Computed values

r2SCAN meta-GGA gives AgPd3 (space group Pmm2, #25) a field gradient Vzz (Ag) of 1.37 ×10²¹ V/m² and a field gradient's asymmetry (Ag) of 0.62.
r2SCAN meta-GGA predicts that KBaRhF6 (space group F-43m) has an electrons per atom (filled shells, F 2p) of 5.6 and a band centre from the valence band top (filled shells, F 2p) of -4.11 eV.
r2SCAN meta-GGA predicts that InPSc3 (space group Pm-3m, #221) has a field gradient Vzz (Sc) of -7.95 ×10²¹ V/m², a field gradient's asymmetry (Sc) of 0.00, a quadrupole coupling size (Sc) of 42.3 MHz, a highest NQR line (Sc) of 9.07 MHz, a field gradient Vzz (In) of 0.00 ×10²¹ V/m² and a field gradient Vzz (P) of 0.00 ×10²¹ V/m².
r2SCAN meta-GGA gives Ca2Cu2Mg (space group Immm, #71) a unscreened plasma energy of free electrons of 5.40 eV, a least unscreened plasma energy over polarisations of 4.74 eV, a lowest plasmon of 10.01 eV, a plasmonic quality −ε1/ε2 at 633 nm of 1.6, a sunlight absorbed by an opaque piece of 24 % and a daylight through a 10 nm film of 47 %.
r2SCAN meta-GGA gives AgAsPd6 (space group C2/m, #12) a nearest neighbours (Pd–As) of 2.41 Å and a nearest neighbours (Pd–Ag) of 2.61 Å.
r2SCAN meta-GGA predicts that BaGa2MgPd2 (space group P-3m1, #164) (remark: metallic, and in good metals electrons carry most of the heat) has a bulk over shear modulus of 2.24, a longitudinal sound speed of 3.93 km/s, a transverse sound speed of 2.08 km/s, a mean sound speed of 2.32 km/s, a Debye temperature of 247 K and a minimum lattice thermal conductivity of 0.58 W/(m K).
r²SCAN+rVV10 predicts that Ca2NiZn (space group R3m) has a mean Bader charge (Ca) of 1.05 e, a mean Bader charge (Ni) of -1.34 e and a mean Bader charge (Zn) of -0.75 e.
r2SCAN meta-GGA predicts that CuF6Pu (space group P-1, #2) has an electron mass (at 6° from [011]) of 8.2 m_e and an electron mass (at 11° from [01−1]) of 15 m_e.
r²SCAN+rVV10 shifted to the HSE06 gap gives C12H14I2N2 (space group P2_1/c, #14) a refractive index at 589 nm (at 27° from a) of 2.17, a refractive index at 589 nm (along b) of 2.47 and a refractive index at 589 nm (at 33° from c) of 3.07.
r²SCAN+rVV10 predicts that AlS3Tm (space group Ama2, #40) has a hole mass (along b) of 0.91 m_e, a hole mass (along a) of 2.7 m_e and a hole mass (along c) of 5.0 m_e.
r2SCAN meta-GGA predicts that Y5Rh2Ge (space group I4/mcm) has an electrons per atom (filled shells, Y 4d) of 2.0, a band centre from the Fermi level (filled shells, Y 4d) of -1.96 eV, an electrons per atom (filled shells, Rh 4d) of 8.4, a band centre from the Fermi level (filled shells, Rh 4d) of -2.60 eV, an electrons per atom (filled shells, Ge 4s) of 1.4 and a band centre from the Fermi level (filled shells, Ge 4s) of -8.38 eV.
r²SCAN+rVV10 gives Ba3Bi4Pt4 (space group P-1, #2) a states at Fermi level with spin-orbit coupling of 0.54 per eV per atom.
r2SCAN meta-GGA gives Bi2Rh2VY (space group Pmn2_1, #31) a volume of 21.7 Å³ per atom.
r²SCAN+rVV10 predicts that SiC3H9Cl (space group P2_1/m, #11) has a nearest neighbours (C–H) of 1.09 Å, a nearest neighbours (Si–C) of 1.85 Å and a nearest neighbours (Si–Cl) of 2.11 Å.
r2SCAN meta-GGA gives Cu2S7U3 (space group P6_3, #173) a hole mass (in the ab plane) of 2.7 m_e and a hole mass (along c) of 2.4 m_e.
r2SCAN meta-GGA predicts that AuGd2Ge (space group Amm2, #38) has a nearest neighbours (Au–Ge) of 2.83 Å, a nearest neighbours (Gd–Ge) of 3.03 Å and a nearest neighbours (Gd–Au) of 3.04 Å.